Simulation summary

wurtzite BeO (space group P63mc), Cu on Be's site by r2SCAN with HSE06 band edges (remark: this method missed its lab check on levels) -> zero-phonon line for electron capture in charge state 0 5.40 eV, reorganisation energy λ for electron capture by a centre of charge 0 1.10 eV, ⟨ħω⟩ (e⁻ capture, initial q = 0) 108 meV, lower-bound estimate of the Huang–Rhys parameter S for electron trapping in charge state 0 10.2, classical barrier for nonradiative electron capture in the 0 charge state 4.22 eV, emission linewidth at room temperature for electron capture by the 0 charge state 0.82 eV
SiCl2N(CH3)2(ads) → SiClN(CH3)2(ads) + Cl(ads) on TiSi(210) (Si termination, b < c < a setting) by rev-vdW-DF2 -> breaking Si-Cl bond distance at the TS 2.65 angstrom, modulus of the imaginary harmonic frequency of the transition structure on a rigid slab 100 cm-1, net atomic Bader charges summed over the adsorbate in the transition state -0.79 e, ZPE correction to the forward barrier -0.01 eV
gas-phase fragmentation of the rearranged RuOCl4⁺ cation to Cl⁺ and neutral RuOCl3 by ωB97M-V//ωB97X-D3(BJ) (remark: not checked against measurements) -> energy of dissociation at 0 K 4.29 eV
single Bi atom on suspended single-layer 1H-TaS2 with one V_S in the top face, where it lands from above, in a periodic sheet of 47 atoms by rev-vdW-DF2 -> work function of the atom-bearing side 5.73 eV